DFT results

atomic O adsorbed on Ru(0001) precovered with 1.3 PhEt per nm², 1.59 nm² cell, PhEt: ethylbenzene
functional: rev-vdW-DF2
nearest surface Ru distance from adsorbate O: 1.99 Å